Q: What does LDA give for NaHS in P4/nmm?
A: The onset of strong absorption (10 per μm) is 4.584 eV, the reflectance at 589 nm is 12.04 %, the refractive index at 589 nm is 2.063, the extinction coefficient at 589 nm is 0.000, the refractive index at 193 nm is 2.218 and the extinction coefficient at 193 nm is 1.501.

Q: What does r2SCAN give for rhombohedral Zr₂SnB in R3̄m (remark: doubtful)?
A: The mean Fermi velocity is 6.058 10⁵ m/s.

Task: estimate the rev-vdW-DF2 result for trigonal InAl₅N₅Sb in P3m1.
Answer: volume 14 Å³/atom

Task: estimate the HSE06+D3(BJ) result for monoclinic TaI₃Br in C2/m.
Answer: lowest optical phonon at the zone centre (negative if imaginary) 43.52 cm⁻¹